DFT results

At the r²SCAN level, (Ag,Ta)O_x-inserted amorphous SiO₂/HfO₂ (inserted cations: 50% Ag, 50% Ta) (remark: a learned potential made the glass) shows a threshold shift of -0.775 V, an added thickness of 2.64 Å and an energy per cation from its crystalline oxide of 0.082 eV. According to r²SCAN, (Ba,Y)O_x-inserted amorphous SiO₂/HfO₂ (inserted cations: 75% Ba, 25% Y) (remark: a learned potential made the glass) has a threshold shift of -1.22 V, an added thickness of 2.96 Å and an energy per cation from its crystalline oxide of -1.12 eV. At the r²SCAN level, amorphous SiO2/HfO2 with an oxide layer of 50% Ga and 50% Nb (remark: a learned potential made the glass) shows a threshold shift of -0.053 V, an added thickness of 2.76 Å and an energy per cation from its crystalline oxide of 0.173 eV. At the r²SCAN level, (Ga,Sr)O_x-inserted amorphous SiO₂/HfO₂ (inserted cations: 50% Ga, 50% Sr) (remark: a learned potential made the glass) shows a threshold shift of -0.615 V, an added thickness of 2.27 Å and an energy per cation from its crystalline oxide of -0.529 eV. According to r²SCAN, (Lu,Ta)O_x-inserted amorphous SiO₂/HfO₂ (inserted cations: 75% Lu, 25% Ta) (remark: a learned potential made the glass) has a threshold shift of -0.188 V, an added thickness of 2.66 Å and an energy per cation from its crystalline oxide of 0.180 eV.